First-principles data

| Formula | Symmetry | System | Functional | Remark | Result | measured |
|---|---|---|---|---|---|---|
| cubic Ru3V | Pm-3m, cubic | - | vdW-DF-C09 | - | bulk modulus 309 GPa | - |
| tetragonal In5Ag | I4/mcm, tetragonal | at 2 GPa | r2SCAN | - | a 7.084 Å; lattice constant c 11.46 Å; crystallographic density Dx 7.875 g/cm^3; nearest-neighbor distance averaged over all atoms 2.946 Å; minimum first-shell coordination distance d_min of Ag 2.865 Å; longest center-to-vertex distance in the Ag coordination polyhedron 2.986 Å | - |
| tetragonal Al3NiPt2 | P-4m2, tetragonal | at 4 GPa | r2SCAN | - | atomic volume 16.0 A^3/atom | - |
| tetragonal Mn4NbSc | P4/mmm, tetragonal | - | PET-OMat-S (machine-learned potential) | - | second-order elastic constant C44 69.22 GPa; Poisson's ratio (Hill) 0.307; polycrystalline longitudinal sound velocity 5.849 km/s; transverse elastic wave velocity in the polycrystal 3.087 km/s; θD from the mean sound velocity 429.3 K | - |
| orthorhombic HgInLaS3 | Cmcm, orthorhombic | - | N12 | - | calculated E_gap 0.90 eV | - |
| trigonal Zn5Hg3S6Te2 | P3m1, trigonal | - | PBEsol | - | E_form -0.45 eV/atom | - |
| tetragonal ZrHfGe2O8 | P-42m, tetragonal | - | r2SCAN | - | calculated E_gap 1.70 eV | - |
| trigonal Pd3MoSi5 | P3m1, trigonal | - | HSE06 | - | E_form -0.13 eV/atom | - |
| trigonal Sn6Cu3Ag2Co | P3m1, trigonal | - | HSE06 | - | density of electronic states g(E) within roughly 0.4 eV on either side of the Fermi level 0.317 states/eV per atom | - |
| monoclinic Cu2Ag3Co2 | C2/m, monoclinic | - | LDA | - | density of electronic states g(E) within roughly 0.2 eV on either side of the Fermi level 1.031 states/eV per atom; spin polarization near the Fermi level -71.00 %; highest spin magnetic moment among all atomic sites 1.598 μ_B | - |
| rhombohedral Zr2Hf2N3 | R3m, rhombohedral | -1.6% uniaxial strain along [0001] | PET-MAD-S 1.6 (machine-learned potential) | - | strain-induced change in total energy 3.308 meV atom⁻¹; uniaxial stress σ (positive in tension) -4.814 GPa | - |
| monoclinic Al6WTi | C2/m, monoclinic | - | LAK | doubtful: it includes the strain energy of another functional's geometry | E_form -0.32 eV/atom | - |
| tetragonal silicon disulfide | I4/mcm, tetragonal | on the lattice of SiSe2 | HSE06+D3 | - | nearest-neighbor distance averaged over all atoms 2.157 Å; mean bond length between the S site and its 2 nearest neighbours 2.157 Å | - |
| rhombohedral ordered Si0.375Ge0.625 | R3m, rhombohedral | - | GFN1-xTB (tight binding) | - | atomic volume 23.3 A^3/atom | - |
| trigonal NiPb2F6 | P-3m1, trigonal | - | PET-OMat-S (machine-learned potential) | - | second-order elastic constant C11 70.27 GPa; second-order elastic constant C12 91.61 GPa; second-order elastic constant C13 67.31 GPa; second-order elastic constant C33 124.5 GPa; second-order elastic constant C44 18.76 GPa | - |
| CuBr | P63mc | at 3 GPa | PBEsol | - | a 3.868 Å; lattice constant c 6.420 Å; crystallographic density Dx 5.727 g/cm^3; nearest-neighbor distance averaged over all atoms 2.372 Å; mean bond length between the Cu site and its 4 nearest neighbours 2.382 Å | CuBr (F-43m) at ambient pressure: density 5.05 g/cm³; CuBr (hexagonal, P63mc) at ambient pressure: a = 4.06, c = 6.66 Å (high-temperature phase above 384 C) |
| ThCr2Si2-type Rh2BaAs2 | - | +1% uniaxial strain along [001] | WC | - | atomic volume 21.0 A^3/atom | - |
| trigonal Cd2Pd4Mg3 | P-3m1, trigonal | - | r2SCAN | - | E_form -0.54 eV/atom | - |
| orthorhombic PTO | Amm2, orthorhombic | - | GW (G0W0@PBE) | - | calculated minimum vertical band gap 4.076 eV | - |
| orthorhombic Co5Pt6Si | Cmmm, orthorhombic | - | HSE06 | - | calculated E_gap 0.00 eV | - |
| tetragonal ordered Si0.5Ge0.5O2 | I-4, tetragonal | - | HSE06 | - | a 5.040 Å; lattice constant c 7.472 Å; crystallographic density Dx 2.882 g/cm^3 | - |
| orthorhombic Li3NaK8Sb4 | Imm2, orthorhombic | - | PET-MAD-S 1.6 (machine-learned potential) | - | E_form -0.60 eV/atom | - |
| hexagonal GaMn4C2As | P-6m2, hexagonal | at 4.5 GPa | PBEsol | - | atomic volume 10.5 A^3/atom | - |
| orthorhombic W2VSi6 | Immm, orthorhombic | +1.6% uniaxial strain along [100], other dimensions held | PBEsol | - | density of electronic states g(E) within roughly 0.2 eV on either side of the Fermi level 0.303 states/eV per atom; strain-induced change in total energy 3.536 meV atom⁻¹; uniaxial stress σ (positive in tension) 5.472 GPa | - |